{"compound": "Ni3PtSi4", "space_group": "P21/m", "system": "dilute solid solution of chromium", "method": "r2SCAN", "remark": "it replaces Ni", "ΔH_sol at saturation [eV]": 0.49, "volume change [Å³ per solute atom]": 2.8, "magnetic moment of the solute atom [μB]": 1.7}